Simulation summary

Task: estimate the r²SCAN+rVV10 result for acetylacetone (enol) adsorbed on Si(111), with one Cl on each top Si atom (non-dissociative adsorption, θ = 0.87 nm⁻²) (remark: not checked against measurements).
Answer: adsorption energy (negative if bound) -0.41 eV

Task: estimate the ωB97M-V//r²SCAN+rVV10 result for SiMe3(OMe) adsorbed on hydroxylated monoclinic ZrO2(-111), with 4.5 bridging OH per nm² (non-dissociative adsorption, θ = 0.75 nm⁻²) (remark: not checked against measurements; a bond of the surface opens).
Answer: adsorption energy (negative if bound) -1.12 eV

Q: What does RPBE//rev-vdW-DF2 give for adsorbed CO2 on Al-terminated Al3Ta(110) (remark: the same calculation in rev-vdW-DF2 missed its lab check)?
A: The adsorption energy (negative if bound) is -0.19 eV and the formation energy (against H2O(g), CH4(g) and H2(g)) is 1.83 eV.

Task: estimate the rev-vdW-DF2//r²SCAN+rVV10 result for SiH3(NEt2) adsorbed on hydroxylated monoclinic HfO2(-111), with 2.3 terminal OH and 2.3 bridging OH per nm² (non-dissociative adsorption, θ = 0.76 nm⁻²) (remark: not checked against measurements).
Answer: adsorption energy (negative if bound) -1.08 eV

Task: estimate the ωB97M-V//r²SCAN+rVV10 result for atomic H adsorbed on Ge(100)-(2×1), with one OH and one H on each dimer, and every OH on the same side of the row (adsorbate loading of 0.78 per nm²) (remark: not checked against measurements; at best metastable, as a reacted form is lower in r2SCAN+rVV10; a bond of the surface opens).
Answer: adsorption energy (negative if bound) -1.51 eV and adsorption energy (against half a free H2 molecule) 0.84 eV

Q: What does rev-vdW-DF2 give for HCN* on tetragonal MoSi2(110) (Mo/Si termination) (remark: this method missed its lab check)?
A: The adsorption energy (negative if bound) is -2.23 eV and the formation energy (against CH4(g), NH3(g) and H2(g)) is 0.99 eV.

Q: What does optB88-vdW//rev-vdW-DF2 give for SiH3OCH(CH2N(CH3)2)(CH3)/Cu(111) (remark: the same calculation in rev-vdW-DF2 missed its lab check; some starts fell apart, so it may be short-lived)?
A: The adsorption energy (negative if bound) is -0.75 eV and the formation energy (against CH4(g), NH3(g), H2O(g), SiH4(g) and H2(g)) is 2.98 eV.

Task: estimate the r²SCAN+rVV10 result for hexafluoroacetylacetone (enol) adsorbed on Si0.5Ge0.5(100)-(2×1), with one H on each dimer atom (non-dissociative adsorption, θ = 0.82 nm⁻²) (remark: not checked against measurements; one random arrangement of the alloy; at best metastable, as a reacted form is lower in r2SCAN+rVV10).
Answer: adsorption energy (negative if bound) -0.40 eV